| crystal | case | functional | remark | polarisation switching barrier [meV per formula unit] |
|---|---|---|---|---|
| HfO2 in the polar orthorhombic Pca2_1 phase | biaxial strain +3% in the (111) film plane, domain-wall-free polarization switching through the t-phase | HSE06 on r2SCAN+rVV10 geometries | not checked against measurements; the tetragonal structure is no minimum here, so the path may pass by others | 55.4 |